DFT results

Formula, Symmetry, System, Method, Remark, Small-strain Young's modulus [GPa]
O2Zr, "P2_1/c, #14", "baddeleyite cell with a < b < c and β = 99°, tensile strain along [001] under uniaxial-stress conditions", r2SCAN, -, 170
Ge, P63/mmc, "hexagonal-diamond structure, in tension along [0001], other stresses relaxed", r2SCAN, -, 173
AlAs, "F-43m, #216", under [100] uniaxial compressive stress, r2SCAN, -, 81
FeAl, Pm-3m, "in tension along [100], other stresses relaxed", r2SCAN, "a lower, probably false magnetic state was set aside", 201